Computed values

Formula	System	Theory	Remark	Thermochemical threshold energy at 0 K [eV]
gas-phase dissociative electron attachment e⁻ + IrCp(CO) → Ir(CO) + Cp⁻	-	r²SCAN-D4//ωB97X-D3(BJ)	not checked against measurements; a ground state's spin is unsure	1.53
gas-phase dissociative electron attachment e⁻ + Ta(NtBu)(NEtMe)2 → Ta(NEtMe)2⁻ + NtBu	-	r²SCAN-D4//ωB97X-D3(BJ)	not checked against measurements; a ground state's spin is unsure	5.83
the gas-phase dissociative electron attachment e⁻ + NiCl2(NH3) → NiCl(NH3) + Cl⁻	-	ωB97M-V//ωB97X-D3(BJ)	not checked against measurements	-0.36
gas-phase dissociative ionization e⁻ + HfCpCl3 → HfCl3⁺ + Cp + 2 e⁻	-	ωB97M-V//ωB97X-D3(BJ)	not checked against measurements	12.33
gas-phase ion-pair formation e⁻ + InCl3(OMe2) → InCl3⁻ + Me2O⁺ + e⁻	-	PBE0-D3(BJ)//ωB97X-D3(BJ)	not checked against measurements	8.11
gas-phase dissociative ionization e⁻ + (SiH2O)3 → H5O3Si3⁺ (SMILES O1[SiH]O[SiH2]O[SiH2]1) + H + 2 e⁻	parent molecule: cyclotrisiloxane	CCSD(T)//ωB97X-D3(BJ)	not checked against measurements	10.76
the gas-phase ion-pair formation e⁻ + n-C4H10 → nBu⁺ (rearranged) + H⁻ + e⁻	parent molecule: butane	B2GP-PLYP-D3(BJ)//ωB97X-D3(BJ)	not checked against measurements	10.74
the gas-phase ion-pair formation e⁻ + MoO2Et → Mo(O)Et⁺ (rearranged) + O⁻ + e⁻	-	r²SCAN-D4//ωB97X-D3(BJ)	not checked against measurements; a ground state's spin is unsure	12.84
gas-phase DEA reaction HfF2 + e⁻ → HfF⁻ + F	-	ωB97M-V//ωB97X-D3(BJ)	not checked against measurements; the spin-orbit correction may lower a closed shell slightly too much	6.72
gas-phase dissociative ionization e⁻ + NtBu → tBu⁺ + N + 2 e⁻	parent molecule: tert-butylnitrene	r²SCAN-D4//ωB97X-D3(BJ)	not checked against measurements	9.73
the gas-phase dissociative ionization e⁻ + GaF3(SMe2) → GaF2(SMe2)⁺ + F + 2 e⁻	-	r²SCAN-D4//ωB97X-D3(BJ)	not checked against measurements	12.37
gas-phase DEA reaction IrOCl4 + e⁻ → IrOCl3⁻ + Cl	-	r²SCAN-D4//ωB97X-D3(BJ)	not checked against measurements; a ground state's spin is unsure	-1.79
the gas-phase dissociative ionization e⁻ + SnBr2 → SnBr⁺ + Br + 2 e⁻	-	ωB97M-V//ωB97X-D3(BJ)	not checked against measurements	10.34
gas-phase DEA pathway of Mg(NCO)2 with Mg(NCO)⁻ as the ionic fragment and NCO as the neutral fragment	-	CCSD(T)//ωB97X-D3(BJ)	not checked against measurements	3.13
gas-phase dissociative ionization e⁻ + MoCl3(NCMe)2 → MoCl3(NCMe) + MeCN⁺ + 2 e⁻	NCMe: acetonitrile	PBE0-D3(BJ)//ωB97X-D3(BJ)	not checked against measurements	12.88
the gas-phase dissociative ionization e⁻ + Rh(allyl)3 → Rh(allyl)2 + allyl⁺ + 2 e⁻	-	PBE0-D3(BJ)//ωB97X-D3(BJ)	not checked against measurements	10.14
gas-phase dissociative ionization e⁻ + MoCl5(SMe2) → MoCl5 + Me2S⁺ + 2 e⁻	-	PBE0-D3(BJ)//ωB97X-D3(BJ)	not checked against measurements	9.35
gas-phase dissociative electron attachment e⁻ + Ge(CH2Ph)Cl3 → GeCl3 + CH2Ph⁻	-	B2GP-PLYP-D3(BJ)//ωB97X-D3(BJ)	not checked against measurements	2.08
gas-phase DEA reaction WHF2 + e⁻ → WF2⁻ + H	-	r²SCAN-D4//ωB97X-D3(BJ)	not checked against measurements; a ground state's spin is unsure	1.86
gas-phase dissociative ionization e⁻ + InMePh → InPh⁺ + CH3 + 2 e⁻	-	PBE0-D3(BJ)//ωB97X-D3(BJ)	not checked against measurements	8.27
the gas-phase dissociative ionization e⁻ + InMe2(NHtBu) → InMe2⁺ + NHtBu + 2 e⁻	-	r²SCAN-D4//ωB97X-D3(BJ)	not checked against measurements	8.65
electron-induced loss of a singly charged hydrogen cation from gas-phase InH3(AsH3) leaving neutral InH2(AsH3) and 2 free electrons	-	PBE0-D3(BJ)//ωB97X-D3(BJ)	not checked against measurements	16.60
the gas-phase dissociative ionization e⁻ + InMe3(C2H4) → InMe2(C2H4)⁺ + CH3 + 2 e⁻	-	PBE0-D3(BJ)//ωB97X-D3(BJ)	not checked against measurements	8.02
electron-induced loss of a singly charged chlorine cation from gas-phase SnH2Cl leaving neutral SnH2 and 2 free electrons	-	B2GP-PLYP-D3(BJ)//ωB97X-D3(BJ)	not checked against measurements	15.68